compound & symmetry & system & functional & result \\
\hline
GeCl$_{3}$ & No. 148 & at 2 GPa & HSE06+D3 & theoretical minimum direct band gap 5.014 eV; median optical transition energy 10.34 eV \\
HfTaWN$_{3}$ & No. 156 & - & DFT-PBEsol & average volume per atom 10.6 Å³/atom \\